Y2GeSiO7 [Cm] (+1% biaxial strain in the (001) plane) was studied in MACE-MPA-0 (machine-learned potential), where its V/N equals 14.1 Å³ per atom. Within PET-OMat-S (machine-learned potential), WCrO6 [P4/mmm] is found to have a bulk elastic modulus of 141 GPa. Li16Nb2N8O [R-3] (+1.6% biaxial strain in the (0001) plane, other dimensions held) was studied in PET-OMat-S (machine-learned potential), where its strain energy equals 2.917 meV/atom and its average in-plane stress (tensile positive) equals 2.863 GPa. hexagonal ZnSe (at 2 GPa) was studied in r2SCAN, where its average electron effective mass equals 0.13 m₀. Measurements on ZnSe (F-43m) at ambient pressure find an electron mass of 0.16 m_e (zone-centre band edge, estimated for 0 K).